DFT results

- CoNi3Si4 (P21/m), isolated Ga impurity: r²SCAN (remark: it replaces Si; with a chemical potential of -0.31 eV for the replaced atom) heat of solution from its element -0.01 eV
- scandium digermanide (Cmcm), isolated S impurity: r²SCAN (remark: it replaces Ge; with a chemical potential of 0.0 eV for the replaced atom) heat of solution from its element -1.07 eV
- FeB-type TiSi (Pnma), dilute Sb solute: r²SCAN (remark: it replaces Si; with a chemical potential of -0.59 eV for the replaced atom) heat of solution from its element 1.36 eV
- Ti2Ag (I4/mmm), dilute Ta solute: r²SCAN (remark: it replaces Ti; with a chemical potential of -0.03 eV for the replaced atom) heat of solution from its element 0.52 eV
- HfTiN2 (P4/mmm), dilute substitutional C on the N site: r²SCAN (remark: with a chemical potential of -2.92 eV for the replaced atom) heat of solution from its element -1.51 eV
- niobium arsenide (I41md), isolated Fe impurity: r²SCAN (remark: it replaces Nb; with a chemical potential of -1.35 eV for the replaced atom) heat of solution from its element 1.28 eV
- Pt5InP (P4/mmm), isolated Si impurity: r²SCAN (remark: it replaces P; with a chemical potential of -1.84 eV for the replaced atom) heat of solution from its element -2.71 eV
- W (Pm-3n), dilute Pd solute: r²SCAN (remark: it replaces W) heat of solution from its element 0.68 eV, change of volume -2.3 Å³ per solute atom, strongest binding with a neighbouring vacancy 0.37 eV
- Ti2Ge3Si (C2221), isolated Nb impurity: r²SCAN (remark: it replaces Ti; with a chemical potential of -1.33 eV for the replaced atom) heat of solution from its element -1.26 eV
- CaIr3Si7 (R-3c), isolated As impurity: r²SCAN (remark: it replaces Si; with a chemical potential of -0.13 eV for the replaced atom) heat of solution from its element 0.23 eV
- tetragonal Fe2B (I4/mcm), dilute As solute: r²SCAN (remark: it replaces B; with a chemical potential of -0.73 eV for the replaced atom) heat of solution from its element 1.62 eV
- IrPdB (Fdd2), isolated Al impurity: r²SCAN (remark: it replaces Pd; with a chemical potential of -0.4 eV for the replaced atom) heat of solution from its element -1.77 eV